Computed values

According to r2SCAN+rVV10, antiperovskite Nd3SnN (Pm-3m) has an average Bader volume of Nd of 22.1 Å^3, an average Bader volume of Sn of 42.6 Å^3 and an average Bader volume of N of 14.6 Å^3.
At the r2SCAN meta-GGA level, SrRhSbO6 (P312, No. 149) shows a B/G of 2.35, a P-wave velocity V_P of 5.46 km/s, a transverse sound velocity of 2.84 km/s, a mean sound speed of 3.18 km/s, a Debye temperature of 391 K and a minimum lattice thermal conductivity κ_min of 1.1 W m-1 K-1.